Computed values

At the GGA-PBEsol level, a (100) slab of intermetallic Ca$_6$Zn$_5$Sn (Immm) (7.7 Å thick) shows a density of states within about 0.2 eV of the Fermi level of 0.751 states/eV per atom.